Task: estimate the DFT-PBE result for InB₇P₅As₃ (Cm, No. 8).
Answer: average nearest-neighbor distance at the 4-coordinate B site 2.056 Å